Within DFT (r2SCAN), an O atom (of a hydroxyl; neighbours Ga at 2.10 Å (which has 5 O), In at 2.19 Å (6 O), In at 2.28 Å (6 O); H at 0.975 Å; 0.98 Å from the defect) at interstitial H (charge +1; as a hydroxyl; nearest metals In at 2.5 Å, Ga at 2.7 Å, In at 2.7 Å, In at 2.8 Å and Ga at 2.9 Å) in amorphous oxide of In and Ga in the atomic ratio 1:1 (remark: not checked against measurements; a learned potential made the glass; without the cell's charged background, about 0.2 eV higher per unit of positive charge; with the core hole its sign may differ) is found to have an initial-state O 1s binding-energy shift (relative to its element's mean in the defect-free film) of 0.68 eV and an initial-state O 1s binding-energy shift (relative to the same atom without the defect) of 1.53 eV.
Within DFT (r2SCAN), an O atom (bonded to 2 In and 2 Zn; 2.85 Å from the defect) at an O vacancy holding two H (charge 0; as two H on metals; the missing O was bonded to 1 In and 2 Zn; nearest metals Zn at 1.9 Å, In at 2.1 Å, Zn at 2.1 Å, Zn at 2.8 Å and Zn at 3.0 Å) in amorphous oxide with a metal composition of In:Ga:Zn = 5:1:6 (remark: not checked against measurements; a learned potential made the glass; includes a lasting rearrangement of the glass; with the core hole its sign may differ) is found to have an initial-state O 1s binding-energy shift (relative to its element's mean in the defect-free film) of 0.04 eV and an initial-state O 1s binding-energy shift (relative to the same atom without the defect) of -0.01 eV.
An O atom (neighbours Ga at 1.86 Å (which has 4 O), Zn at 1.92 Å (4 O), In at 2.15 Å (5 O); 2.91 Å from the defect) at an O vacancy (charge 0; the missing O was bonded to 3 In; nearest metals In at 1.7 Å, In at 2.0 Å, In at 2.3 Å, Ga at 3.0 Å and Ga at 3.5 Å) in amorphous oxide with a metal composition of In:Ga:Zn = 3:2:1 was studied in DFT (r2SCAN) (remark: not checked against measurements; a learned potential made the glass; with the core hole its sign may differ), where its initial-state O 1s binding-energy shift (relative to its element's mean in the defect-free film) equals 0.09 eV and its initial-state O 1s binding-energy shift (relative to the same atom without the defect) equals 0.28 eV.
Within DFT (r2SCAN), an O atom (bonded to 2 Ga and 1 Zn; 2.97 Å from the defect) at an O vacancy (charge 0; the missing O was bonded to 2 Ga and 2 Zn; nearest metals Ga at 1.5 Å, Zn at 1.5 Å, Ga at 1.9 Å, Zn at 2.9 Å and Ga at 3.5 Å) in amorphous oxide of Ga and Zn in the atomic ratio 1:2 (remark: not checked against measurements; a learned potential made the glass; with the core hole its sign may differ) is found to have an initial-state O 1s binding-energy shift (relative to its element's mean in the defect-free film) of -0.06 eV and an initial-state O 1s binding-energy shift (relative to the same atom without the defect) of -0.12 eV.
An O atom (bonded to 4 Zn; 3.49 Å from the defect) at an O vacancy with one H 2.5 Å away (charge -1; as H on metal; the missing O was bonded to 1 Ga and 2 Zn; the metals nearest to the vacant site are Zn at 1.3 Å, Ga at 1.7 Å, Ga at 2.8 Å, Zn at 2.9 Å and Zn at 3.4 Å) in amorphous oxide with a metal composition of In:Ga:Zn = 1:3:6 was studied in DFT (r2SCAN) (remark: not checked against measurements; a learned potential made the glass; metals trap two of the electrons, and in HSE06 such forms are almost never as stable as charge +1; without the cell's charged background, about 0.2 eV higher per unit of positive charge; with the core hole its sign may differ), where its initial-state O 1s binding-energy shift (relative to its element's mean in the defect-free film) equals 0.19 eV and its initial-state O 1s binding-energy shift (relative to the same atom without the defect) equals 0.00 eV.
An O atom (bonded to 3 In; 2.93 Å from the defect) at two interstitial H from a split H2 (charge 0; as one H on metal and a hydroxyl; the metals nearest to either H are Zn at 1.6 Å, Zn at 1.7 Å, In at 2.6 Å, Zn at 2.6 Å and In at 2.6 Å) in amorphous oxide of In and Zn in the atomic ratio 2:1 was studied in DFT (r2SCAN) (remark: not checked against measurements; a learned potential made the glass; with the core hole its sign may differ), where its initial-state O 1s binding-energy shift (relative to its element's mean in the defect-free film) equals -0.26 eV and its initial-state O 1s binding-energy shift (relative to the same atom without the defect) equals 0.14 eV.
An O atom (bonded to 3 Ga; 3.66 Å from the defect) at an O vacancy holding two H (charge +2; as one H on metal and a hydroxyl; the missing O was bonded to 3 Ga and 1 Zn; nearest metals Ga at 1.8 Å, Ga at 2.0 Å, Ga at 2.4 Å, Zn at 2.7 Å and Ga at 3.5 Å) in amorphous oxide with a metal composition of In:Ga:Zn = 1:4:1 was studied in DFT (r2SCAN) (remark: not checked against measurements; a learned potential made the glass; without the cell's charged background, about 0.2 eV higher per unit of positive charge; with the core hole its sign may differ), where its initial-state O 1s binding-energy shift (relative to its element's mean in the defect-free film) equals -0.35 eV and its initial-state O 1s binding-energy shift (relative to the same atom without the defect) equals -0.11 eV.
An O atom (bonded to 2 Ga and 1 Zn; 2.87 Å from the defect) at an O vacancy (charge 0; the missing O was bonded to 2 Ga and 1 Zn; nearest metals Ga at 1.5 Å, Ga at 1.5 Å, Zn at 2.3 Å, Ga at 2.9 Å and Ga at 3.3 Å) in amorphous oxide of Ga and Zn in the atomic ratio 2:1 was studied in DFT (r2SCAN) (remark: not checked against measurements; a learned potential made the glass; with the core hole its sign may differ), where its initial-state O 1s binding-energy shift (relative to its element's mean in the defect-free film) equals -0.46 eV and its initial-state O 1s binding-energy shift (relative to the same atom without the defect) equals -0.13 eV.
An O atom (bonded to 1 Ga and 3 Zn; 3.16 Å from the defect) at an O vacancy holding one H (charge +1; as H on metal; the missing O was bonded to 3 In and 1 Zn; nearest metals Zn at 1.9 Å, In at 2.1 Å, In at 2.2 Å, In at 2.8 Å and Zn at 3.0 Å) in amorphous oxide with a metal composition of In:Ga:Zn = 5:1:3 was studied in DFT (r2SCAN) (remark: not checked against measurements; a learned potential made the glass; without the cell's charged background, about 0.2 eV higher per unit of positive charge; with the core hole its sign may differ), where its initial-state O 1s binding-energy shift (relative to its element's mean in the defect-free film) equals 0.07 eV and its initial-state O 1s binding-energy shift (relative to the same atom without the defect) equals 0.06 eV.
Within DFT (r2SCAN), an O atom (bonded to 1 In and 2 Ga; to 3 Ga without the defect; 3.64 Å from the defect) at interstitial H (charge -1; as a hydroxyl; nearest metals Ga at 2.4 Å, In at 2.6 Å, Ga at 2.7 Å, Ga at 2.8 Å and Ga at 3.1 Å) in amorphous In-Ga oxide (In:Ga = 1:2) (remark: not checked against measurements; a learned potential made the glass; metals trap two of the electrons, and in HSE06 such forms are almost never as stable as charge +1; includes a lasting rearrangement of the glass; without the cell's charged background, about 0.2 eV higher per unit of positive charge; with the core hole its sign may differ) is found to have an initial-state O 1s binding-energy shift (relative to its element's mean in the defect-free film) of -0.32 eV and an initial-state O 1s binding-energy shift (relative to the same atom without the defect) of -0.37 eV.
An O atom (bonded to 3 In and 1 Ga; 2.90 Å from the defect) at an O vacancy holding one H (charge +1; as H on metal; the missing O was bonded to 3 In; nearest metals In at 2.0 Å, In at 2.1 Å, In at 2.3 Å, Zn at 2.8 Å and Ga at 3.3 Å) in amorphous oxide with a metal composition of In:Ga:Zn = 3:1:1 was studied in DFT (r2SCAN) (remark: not checked against measurements; a learned potential made the glass; includes a lasting rearrangement of the glass; without the cell's charged background, about 0.2 eV higher per unit of positive charge; with the core hole its sign may differ), where its initial-state O 1s binding-energy shift (relative to its element's mean in the defect-free film) equals 0.48 eV and its initial-state O 1s binding-energy shift (relative to the same atom without the defect) equals 0.12 eV.
An O atom (neighbours Ga at 1.81 Å (which has 4 O), Ga at 1.87 Å (5 O), Ga at 2.03 Å (6 O); 3.82 Å from the defect) at interstitial H (charge -1; as H on metal; nearest metals Ga at 1.6 Å, Ga at 1.8 Å, Ga at 2.8 Å, Ga at 2.8 Å and Ga at 3.0 Å) in amorphous Ga₂O₃ was studied in DFT (r2SCAN) (remark: not checked against measurements; a learned potential made the glass; usually not the lowest form at this charge; includes a lasting rearrangement of the glass; without the cell's charged background, about 0.2 eV higher per unit of positive charge; with the core hole its sign may differ), where its initial-state O 1s binding-energy shift (relative to its element's mean in the defect-free film) equals 0.28 eV and its initial-state O 1s binding-energy shift (relative to the same atom without the defect) equals -0.21 eV.
An O atom (bonded to 2 In and 2 Zn; 3.15 Å from the defect) at an O vacancy (charge +2; the missing O was bonded to 1 In and 1 Ga; nearest metals In at 2.3 Å, Zn at 2.9 Å, Ga at 3.1 Å, In at 3.2 Å and In at 3.3 Å) in melt-quenched amorphous InGaZnO₄ (quench rate 3 K/ps) was studied in DFT (r2SCAN) (remark: not checked against measurements; a learned potential made the glass; includes a lasting rearrangement of the glass; without the cell's charged background, about 0.2 eV higher per unit of positive charge; with the core hole its sign may differ), where its initial-state O 1s binding-energy shift (relative to its element's mean in the defect-free film) equals 0.81 eV and its initial-state O 1s binding-energy shift (relative to the same atom without the defect) equals 0.48 eV.
An O atom (bonded to 3 In and 1 Ga; 3.17 Å from the defect) at interstitial H (charge -1; as H on metal; nearest metals In at 1.9 Å, In at 2.3 Å, Ga at 3.0 Å, Ga at 3.1 Å and In at 3.2 Å) in amorphous In-Ga oxide (In:Ga = 2:1) was studied in DFT (r2SCAN) (remark: not checked against measurements; a learned potential made the glass; usually not the lowest form at this charge; without the cell's charged background, about 0.2 eV higher per unit of positive charge; with the core hole its sign may differ), where its initial-state O 1s binding-energy shift (relative to its element's mean in the defect-free film) equals 0.38 eV and its initial-state O 1s binding-energy shift (relative to the same atom without the defect) equals 0.12 eV.
An O atom (bonded to 1 In, 1 Ga and 2 Zn; 3.85 Å from the defect) at two interstitial H from a split H2 (charge 0; as one H on metal and a hydroxyl; the metals nearest to either H are Zn at 1.7 Å, Zn at 1.8 Å, Zn at 2.2 Å, In at 2.6 Å and In at 2.8 Å) in amorphous oxide with a metal composition of In:Ga:Zn = 2:1:3 was studied in DFT (r2SCAN) (remark: not checked against measurements; a learned potential made the glass; with the core hole its sign may differ), where its initial-state O 1s binding-energy shift (relative to its element's mean in the defect-free film) equals -0.27 eV and its initial-state O 1s binding-energy shift (relative to the same atom without the defect) equals -0.02 eV.
An O atom (bonded to 5 Zn; to 4 Zn without the defect; 3.28 Å from the defect) at interstitial H (charge -1; as a hydroxyl; nearest metals Zn at 2.4 Å, Zn at 2.4 Å, Zn at 2.7 Å, Zn at 2.7 Å and Zn at 3.0 Å) in amorphous oxide of In and Zn in the atomic ratio 1:5 was studied in DFT (r2SCAN) (remark: not checked against measurements; a learned potential made the glass; it may ionize in a larger cell; metals trap two of the electrons, and in HSE06 such forms are almost never as stable as charge +1; includes a lasting rearrangement of the glass; without the cell's charged background, about 0.2 eV higher per unit of positive charge; with the core hole its sign may differ), where its initial-state O 1s binding-energy shift (relative to its element's mean in the defect-free film) equals 0.00 eV and its initial-state O 1s binding-energy shift (relative to the same atom without the defect) equals 0.03 eV.
Within DFT (r2SCAN), an O atom (bonded to 1 Ga and 2 Zn; 3.71 Å from the defect) at interstitial H (charge -1; as H on metal; nearest metals Zn at 1.7 Å, Zn at 1.7 Å, Zn at 3.2 Å, Ga at 3.3 Å and Ga at 3.3 Å) in amorphous oxide of Ga and Zn in the atomic ratio 1:1 (remark: not checked against measurements; a learned potential made the glass; usually not the lowest form at this charge; without the cell's charged background, about 0.2 eV higher per unit of positive charge; with the core hole its sign may differ) is found to have an initial-state O 1s binding-energy shift (relative to its element's mean in the defect-free film) of -0.60 eV and an initial-state O 1s binding-energy shift (relative to the same atom without the defect) of -0.18 eV.
Within DFT (r2SCAN), an O atom (bonded to 3 In and 1 Zn; 2.80 Å from the defect) at interstitial H (charge -1; as a hydroxyl; nearest metals Zn at 2.4 Å, In at 2.5 Å, Zn at 2.7 Å, In at 2.8 Å and In at 3.0 Å) in amorphous In-Ga-Zn oxide (In:Ga:Zn = 4:1:1) (remark: not checked against measurements; a learned potential made the glass; it may ionize in a larger cell; metals trap two of the electrons, and in HSE06 such forms are almost never as stable as charge +1; without the cell's charged background, about 0.2 eV higher per unit of positive charge; with the core hole its sign may differ) is found to have an initial-state O 1s binding-energy shift (relative to its element's mean in the defect-free film) of 0.02 eV and an initial-state O 1s binding-energy shift (relative to the same atom without the defect) of -0.40 eV.
Within DFT (r2SCAN), an O atom (bonded to 2 In and 1 Ga; 2.64 Å from the defect) at interstitial H (charge -1; as H on metal; nearest metals In at 2.0 Å, In at 2.0 Å, Ga at 2.6 Å, Zn at 3.2 Å and In at 3.3 Å) in amorphous In-Ga-Zn oxide (In:Ga:Zn = 2:3:1) (remark: not checked against measurements; a learned potential made the glass; usually not the lowest form at this charge; without the cell's charged background, about 0.2 eV higher per unit of positive charge; with the core hole its sign may differ) is found to have an initial-state O 1s binding-energy shift (relative to its element's mean in the defect-free film) of -0.23 eV and an initial-state O 1s binding-energy shift (relative to the same atom without the defect) of -0.05 eV.
An O atom (bonded to 2 In and 2 Ga; to 1 In and 2 Ga without the defect; 1.89 Å from the defect) at an O vacancy (charge +2; the missing O was bonded to 1 In and 2 Ga; nearest metals In at 1.9 Å, Ga at 2.0 Å, Ga at 2.6 Å, Ga at 2.7 Å and In at 3.3 Å) in amorphous In-Ga oxide (In:Ga = 1:5) was studied in DFT (r2SCAN) (remark: not checked against measurements; a learned potential made the glass; includes a lasting rearrangement of the glass; without the cell's charged background, about 0.2 eV higher per unit of positive charge; with the core hole its sign may differ), where its initial-state O 1s binding-energy shift (relative to its element's mean in the defect-free film) equals 0.20 eV and its initial-state O 1s binding-energy shift (relative to the same atom without the defect) equals 0.77 eV.
An O atom (neighbours Ga at 1.85 Å (which has 4 O), Ga at 1.88 Å (4 O), Zn at 1.96 Å (4 O); 3.54 Å from the defect) at an O vacancy (charge 0; the missing O was bonded to 1 Ga and 3 Zn; nearest metals Zn at 1.2 Å, Ga at 1.4 Å, Zn at 3.0 Å, Zn at 3.2 Å and Ga at 3.2 Å) in amorphous In-Ga-Zn oxide (In:Ga:Zn = 1:3:2) was studied in DFT (r2SCAN) (remark: not checked against measurements; a learned potential made the glass; includes a lasting rearrangement of the glass; with the core hole its sign may differ), where its initial-state O 1s binding-energy shift (relative to its element's mean in the defect-free film) equals -0.12 eV and its initial-state O 1s binding-energy shift (relative to the same atom without the defect) equals -1.10 eV.
Within DFT (r2SCAN), an O atom (bonded to 4 In; to 3 In without the defect; 3.26 Å from the defect) at an O vacancy (charge +2; the missing O was bonded to 3 In and 1 Zn; nearest metals Zn at 2.1 Å, In at 2.4 Å, In at 2.5 Å, In at 2.6 Å and In at 3.1 Å) in amorphous oxide of In and Zn in the atomic ratio 5:1 (remark: not checked against measurements; a learned potential made the glass; without the cell's charged background, about 0.2 eV higher per unit of positive charge; with the core hole its sign may differ) is found to have an initial-state O 1s binding-energy shift (relative to its element's mean in the defect-free film) of -0.12 eV and an initial-state O 1s binding-energy shift (relative to the same atom without the defect) of 0.32 eV.
Within DFT (r2SCAN), an O atom (bonded to 3 Ga; 3.24 Å from the defect) at interstitial H (charge -1; as a hydroxyl; nearest metals Zn at 2.3 Å, Ga at 2.3 Å, Ga at 2.4 Å, Ga at 2.7 Å and Ga at 3.0 Å) in amorphous oxide of Ga and Zn in the atomic ratio 5:1 (remark: not checked against measurements; a learned potential made the glass; metals trap two of the electrons; includes a lasting rearrangement of the glass; without the cell's charged background, about 0.2 eV higher per unit of positive charge; with the core hole its sign may differ) is found to have an initial-state O 1s binding-energy shift (relative to its element's mean in the defect-free film) of -0.44 eV and an initial-state O 1s binding-energy shift (relative to the same atom without the defect) of -0.10 eV.
Within DFT (r2SCAN), an O atom (bonded to 3 In; 3.57 Å from the defect) at interstitial H (charge +1; as a hydroxyl; nearest metals In at 2.8 Å, In at 2.9 Å, In at 2.9 Å, In at 3.0 Å and In at 3.0 Å) in amorphous oxide with a metal composition of In:Ga:Zn = 10:1:1 (remark: not checked against measurements; a learned potential made the glass; includes a lasting rearrangement of the glass; without the cell's charged background, about 0.2 eV higher per unit of positive charge; with the core hole its sign may differ) is found to have an initial-state O 1s binding-energy shift (relative to its element's mean in the defect-free film) of -0.82 eV and an initial-state O 1s binding-energy shift (relative to the same atom without the defect) of 0.16 eV.